* non-crystalline InGaZnO4, O atom (bonded to 2 In and 1 Ga; 3.43 Å from the defect) at interstitial H (charge -1; as H on metal; nearest metals In at 1.9 Å, In at 2.0 Å, Ga at 3.2 Å, Ga at 3.3 Å and Ga at 3.4 Å): r²SCAN (remark: such values missed their lab check; a learned potential made the glass; usually not the lowest form at this charge; includes a lasting rearrangement of the glass) C_Q (e²qQ/h) of ¹⁷O 6.28 MHz, quadrupole asymmetry parameter η 0.26
* a-InZnO (In:Zn = 1:2), O atom (bonded to 4 Zn; to 3 Zn without the defect; 3.60 Å from the defect) at interstitial H (charge +1; as a hydroxyl; nearest metals Zn at 2.5 Å, Zn at 2.5 Å, In at 2.7 Å, In at 2.9 Å and Zn at 3.1 Å): r²SCAN (remark: such values missed their lab check; a learned potential made the glass; includes a lasting rearrangement of the glass) C_Q (e²qQ/h) of ¹⁷O -2.51 MHz, quadrupole asymmetry parameter η 0.79
* amorphous mixed oxide of indium, gallium and zinc in the atomic proportions 1:1:2, O atom (bonded to 1 In and 3 Zn; 2.58 Å from the defect) at an O vacancy holding one H (charge -1; as H on metal; the missing O was bonded to 1 In and 2 Zn; nearest metals Zn at 1.6 Å, Zn at 1.9 Å, In at 2.0 Å, Zn at 3.0 Å and Zn at 3.1 Å): r²SCAN (remark: such values missed their lab check; a learned potential made the glass; it may ionize in a larger cell; metals trap two of the electrons, and in HSE06 such forms are almost never as stable as charge +1; the sign means little, as η is near 1) C_Q (e²qQ/h) of ¹⁷O 2.07 MHz, quadrupole asymmetry parameter η 0.94
* a-GaZnO (Ga:Zn = 1:5), O atom (bonded to 4 Zn; 3.16 Å from the defect) at an O vacancy holding two H (charge 0; as two H on metals; the missing O was bonded to 4 Zn; nearest metals Zn at 1.7 Å, Zn at 1.8 Å, Zn at 2.8 Å, Zn at 2.9 Å and Zn at 3.7 Å): r²SCAN (remark: such values missed their lab check; a learned potential made the glass) C_Q (e²qQ/h) of ¹⁷O -2.80 MHz, quadrupole asymmetry parameter η 0.55
* a-InGaO (In:Ga = 2:1), O atom (bonded to 2 In and 2 Ga; 3.39 Å from the defect) at an O vacancy (charge 0; the missing O was bonded to 2 In and 1 Ga; nearest metals In at 1.5 Å, In at 1.8 Å, Ga at 1.9 Å, Ga at 3.5 Å and In at 3.6 Å): HSE06 on r2SCAN geometries (remark: such values missed their lab check; a learned potential made the glass; the sign means little, as η is near 1) C_Q (e²qQ/h) of ¹⁷O -3.09 MHz
* amorphous In-Ga-Zn oxide (In:Ga:Zn = 2:1:2), O atom (bonded to 2 In and 1 Ga; to 2 In, 1 Ga and 1 Zn without the defect; 2.61 Å from the defect) at an O vacancy (charge 0; the missing O was bonded to 1 In, 1 Ga and 1 Zn; nearest metals Zn at 1.7 Å, In at 1.8 Å, Ga at 2.4 Å, Zn at 2.9 Å and In at 3.2 Å): r²SCAN (remark: such values missed their lab check; a learned potential made the glass) C_Q (e²qQ/h) of ¹⁷O 2.49 MHz, quadrupole asymmetry parameter η 0.77
* a-InGaO (In:Ga = 1:1), O atom (bonded to 2 In and 1 Ga; 2.84 Å from the defect) at an O vacancy holding two H (charge +2; as one H on metal and a hydroxyl; the missing O was bonded to 1 In and 2 Ga; nearest metals Ga at 1.8 Å, Ga at 1.9 Å, In at 2.4 Å, Ga at 3.4 Å and In at 3.8 Å): LAK on r2SCAN geometries (remark: such values missed their lab check; a learned potential made the glass; the sign means little, as η is near 1) C_Q (e²qQ/h) of ¹⁷O 4.19 MHz
* amorphous In-Ga-Zn oxide (In:Ga:Zn = 10:1:1), O atom (bonded to 4 In at 2.15 to 2.26 Å), defect-free, quenched sample 4: HSE06 on r2SCAN geometries (remark: such values missed their lab check; a learned potential made the glass) C_Q (e²qQ/h) of ¹⁷O 2.26 MHz
* amorphous In-Zn oxide (In:Zn = 1:1), O atom (bonded to 4 In; 2.93 Å from the defect) at interstitial H (charge -1; as a hydroxyl; nearest metals In at 2.6 Å, In at 2.7 Å, In at 2.7 Å, Zn at 2.9 Å and Zn at 3.1 Å): LAK on r2SCAN geometries (remark: such values missed their lab check; a learned potential made the glass; metals trap two of the electrons, and in HSE06 such forms are almost never as stable as charge +1; includes a lasting rearrangement of the glass) C_Q (e²qQ/h) of ¹⁷O -0.64 MHz
* amorphous mixed oxide of indium, gallium and zinc in the atomic proportions 1:4:1, O atom (bonded to 3 Ga at 1.83 to 1.96 Å), defect-free, quenched sample 2: LAK on r2SCAN geometries (remark: such values missed their lab check; a learned potential made the glass) C_Q (e²qQ/h) of ¹⁷O 4.90 MHz
* non-crystalline In2O3, O atom (bonded to 4 In; 3.49 Å from the defect) at interstitial H (charge -1; as a hydroxyl; nearest metals In at 2.3 Å, In at 2.6 Å, In at 2.7 Å, In at 2.8 Å and In at 3.0 Å): HSE06 on r2SCAN geometries (remark: such values missed their lab check; a learned potential made the glass; it may ionize in a larger cell; metals trap two of the electrons, and in HSE06 such forms are almost never as stable as charge +1; includes a lasting rearrangement of the glass) C_Q (e²qQ/h) of ¹⁷O 1.87 MHz
* amorphous mixed oxide of indium, gallium and zinc in the atomic proportions 2:1:1, O atom (bonded to 2 In and 2 Zn; to 1 In and 3 Zn without the defect; 3.58 Å from the defect) at interstitial H (charge -1; as a hydroxyl; nearest metals Ga at 2.4 Å, In at 2.7 Å, In at 2.9 Å, Zn at 2.9 Å and In at 3.1 Å): HSE06 on r2SCAN geometries (remark: such values missed their lab check; a learned potential made the glass; the structure isn't a minimum in HSE06; it may ionize in a larger cell; metals trap two of the electrons, and in HSE06 such forms are almost never as stable as charge +1; includes a lasting rearrangement of the glass) C_Q (e²qQ/h) of ¹⁷O 4.11 MHz
* amorphous In-Ga-Zn oxide (In:Ga:Zn = 3:1:2), O atom (bonded to 2 In and 1 Zn; 2.10 Å from the defect) at interstitial H (charge +1; as a hydroxyl; nearest metals Zn at 2.2 Å, Ga at 2.5 Å, In at 2.6 Å, In at 2.9 Å and In at 2.9 Å): r²SCAN (remark: such values missed their lab check; a learned potential made the glass) C_Q (e²qQ/h) of ¹⁷O 3.92 MHz, quadrupole asymmetry parameter η 0.71
* amorphous mixed oxide of indium, gallium and zinc in the atomic proportions 3:2:1, O atom (bonded to 3 In; 3.96 Å from the defect) at interstitial H (charge +1; as a hydroxyl; nearest metals In at 2.5 Å, In at 2.7 Å, In at 2.7 Å, In at 2.9 Å and Ga at 2.9 Å): LAK on r2SCAN geometries (remark: such values missed their lab check; a learned potential made the glass) C_Q (e²qQ/h) of ¹⁷O 3.40 MHz
* a-InGaO (In:Ga = 3:1), O atom (bonded to 1 In and 2 Ga; 2.77 Å from the defect) at interstitial H (charge -1; as a hydroxyl; nearest metals In at 2.6 Å, Ga at 2.8 Å, Ga at 2.8 Å, In at 2.9 Å and Ga at 3.0 Å): LAK on r2SCAN geometries (remark: such values missed their lab check; a learned potential made the glass; it may ionize in a larger cell; metals trap two of the electrons, and in HSE06 such forms are almost never as stable as charge +1) C_Q (e²qQ/h) of ¹⁷O 3.25 MHz
* a-GaZnO (Ga:Zn = 2:1), O atom (bonded to 2 Ga and 2 Zn; 2.98 Å from the defect) at an O vacancy holding one H (charge -1; as H on metal; the missing O was bonded to 2 Ga and 1 Zn; nearest metals Ga at 1.3 Å, Ga at 2.0 Å, Zn at 2.1 Å, Ga at 3.1 Å and Ga at 3.3 Å): r²SCAN (remark: such values missed their lab check; a learned potential made the glass; metals trap two of the electrons, and in HSE06 such forms are almost never as stable as charge +1) C_Q (e²qQ/h) of ¹⁷O -2.62 MHz, quadrupole asymmetry parameter η 0.57
* non-crystalline Ga2O3, O atom (neighbours Ga at 1.95 Å (which has 4 O), Ga at 1.95 Å (3 O), Ga at 1.96 Å (5 O); 2.04 Å from the defect) at an O vacancy holding one H (charge -1; as H on metal; the missing O was bonded to 3 Ga; nearest metals Ga at 1.7 Å, Ga at 1.8 Å, Ga at 2.5 Å, Ga at 3.0 Å and Ga at 3.7 Å): r²SCAN (remark: such values missed their lab check; a learned potential made the glass; metals trap two of the electrons, and in HSE06 such forms are almost never as stable as charge +1) C_Q (e²qQ/h) of ¹⁷O 6.30 MHz, quadrupole asymmetry parameter η 0.37